Calculated properties

NiHfF$_{6}$ (R$\bar{3}$), element: Ni by PBEsol+U+V (U and V by linear response) -> E$_{g}$ (PBEsol+U+V) 7.08 eV